Simulation summary

formula	case	functional	remark	defect-induced initial-state ΔE<sub>B</sub>(Si 2p) for one atom at a distance of 1.6 Å from the defect center [eV]	defect-induced initial-state ΔE<sub>B</sub>(Si 2p) for one atom at a distance of 1.7 Å from the defect center [eV]	defect-induced initial-state ΔE<sub>B</sub>(O 1s) for one atom at a distance of 2.3 Å from the defect center [eV]	defect-induced initial-state ΔE<sub>B</sub>(Si 2p) for one atom at a distance of 2.5 Å from the defect center [eV]	defect-induced initial-state ΔE<sub>B</sub>(O 1s) for one atom at a distance of 2.7 Å from the defect center [eV]	defect-induced initial-state ΔE<sub>B</sub>(Si 2p) for one atom at a distance of 3.0 Å from the defect center [eV]
structural model 2 of SiO<sub>2</sub> on (001)-oriented Si	interstitial H (charge +1; 1.9 Å into the Si from the interface; nearest its centre are H at 0.0 Å, Si at 1.6 Å and Si at 1.7 Å) in a stack	PBEsol on HSE06 geometries	atoms' shifts narrowly missed their lab check; one small model of the interface	0.99	1.26	0.73	0.53	0.83	0.41